DFT results

## MgBi<sub>2</sub> (P4/nmm)
r²SCAN+rVV10 results
density of states at the Fermi level with spin-orbit coupling: 0.40 per eV per atom